[r²SCAN] baddeleyite-type HfO₂, Cuᵢ center, μ_tot(q = +2) = 1 μB, μ_tot(q = +1) = 0 μB (remark: one vibration describes it poorly; such values missed their lab check): Huang–Rhys factor for lattice relaxation after the charge-state change +1 → +2, evaluated in charge state +2 = 71, effective vibrational energy ħΩ of the charge +2 state along the +2/+1 configuration coordinate = 21 meV, Huang–Rhys factor for lattice relaxation after the charge-state change +2 → +1, evaluated in charge state +1 = 67, effective vibrational energy ħΩ of the charge +1 state along the +2/+1 configuration coordinate = 17 meV, PL FWHM (0 K, electron capture, initial charge +2) = 0.39 eV
[HISS] β-Si3N4 (P63/m), interstitial Ag, net spin 0 μB at charge -1 and 1 μB at charge -2 (remark: one charge is never the lowest (negative U); one vibration describes it poorly; such values missed their lab check): Huang–Rhys factor for lattice relaxation after the charge-state change -2 → -1, evaluated in charge state -1 = 37, effective vibrational energy ħΩ of the charge -1 state along the -1/-2 configuration coordinate = 40 meV, effective vibrational energy ħΩ of the charge -2 state along the -1/-2 configuration coordinate = 45 meV, emission bandwidth at 0 K for hole capture by a center of charge -2 = 0.43 eV
[HSE] InGaZnO4 (P2/m), P on O's site, with its cations ordered, on the O site with 2 Ga + 2 Zn neighbours at a mean 2.03 Å, net spin 0 μB at charge +1 and 1 μB at charge 0, in a metastable form at charge +1 (remark: one charge is never the lowest (negative U); one vibration describes it poorly; such values missed their lab check): Huang–Rhys factor for lattice relaxation after the charge-state change 0 → +1, evaluated in charge state +1 = 40, effective vibrational energy ħΩ of the charge +1 state along the +1/0 configuration coordinate = 32 meV, effective vibrational energy ħΩ of the charge 0 state along the +1/0 configuration coordinate = 20 meV, emission bandwidth at 0 K for hole capture by a center of charge 0 = 0.34 eV
[HISS] α-Al₂O₃, Irᵢ center, μ_tot(q = -1) = 0 μB, μ_tot(q = -2) = 1 μB (remark: the same atoms are lower as another defect; one vibration describes it poorly; such values missed their lab check): Huang–Rhys factor for lattice relaxation after the charge-state change -2 → -1, evaluated in charge state -1 = 92, effective vibrational energy ħΩ of the charge -1 state along the -1/-2 configuration coordinate = 28 meV, effective vibrational energy ħΩ of the charge -2 state along the -1/-2 configuration coordinate = 30 meV, emission bandwidth at 0 K for hole capture by a center of charge -2 = 0.60 eV
[r²SCAN] quartz (SiO₂) (P3₂21, No. 154), nearest-neighbor V_{O}–As_{Si} pair, μ_tot(q = +1) = 0 μB, μ_tot(q = 0) = 1 μB, q = 0 in a metastable atomic configuration (remark: one vibration describes it poorly; such values missed their lab check): Huang–Rhys factor for lattice relaxation after the charge-state change 0 → +1, evaluated in charge state +1 = 79, effective vibrational energy ħΩ of the charge +1 state along the +1/0 configuration coordinate = 32 meV, effective vibrational energy ħΩ of the charge 0 state along the +1/0 configuration coordinate = 18 meV, emission bandwidth at 0 K for hole capture by a center of charge 0 = 0.54 eV
[HISS] Si-I, nearest-neighbor V_{Si}–Zn_{Si} pair, μ_tot(q = 0) = 0 μB, μ_tot(q = -1) = 1 μB (remark: it has rearranged away from the named sites; one vibration describes it poorly; such values missed their lab check): Huang–Rhys factor for lattice relaxation after the charge-state change -1 → 0, evaluated in charge state 0 = 11, effective vibrational energy ħΩ of the charge 0 state along the 0/-1 configuration coordinate = 9 meV, Huang–Rhys factor for lattice relaxation after the charge-state change 0 → -1, evaluated in charge state -1 = 34, effective vibrational energy ħΩ of the charge -1 state along the 0/-1 configuration coordinate = 9 meV, emission bandwidth at 0 K for hole capture by a center of charge -1 = 0.02 eV
[r²SCAN] beta-Ga2O3 (C2/m), interstitial C, net spin 1 μB at charge +3 and 0 μB at charge +2, in a metastable form at charge +3 (remark: one charge is never the lowest (negative U); one vibration describes it poorly; from an extrapolated curve; such values missed their lab check): Huang–Rhys factor for lattice relaxation after the charge-state change +2 → +3, evaluated in charge state +3 = 41
[HISS] wurtzite AlN (P6₃mc, No. 186), Ge_{Al} center, μ_tot(q = 0) = 1 μB, μ_tot(q = -1) = 0 μB (remark: one charge is never the lowest (negative U); one vibration describes it poorly; such values missed their lab check): Huang–Rhys factor for lattice relaxation after the charge-state change -1 → 0, evaluated in charge state 0 = 32, effective vibrational energy ħΩ of the charge 0 state along the 0/-1 configuration coordinate = 42 meV, Huang–Rhys factor for lattice relaxation after the charge-state change 0 → -1, evaluated in charge state -1 = 34, effective vibrational energy ħΩ of the charge -1 state along the 0/-1 configuration coordinate = 57 meV, emission bandwidth at 0 K for hole capture by a center of charge -1 = 0.52 eV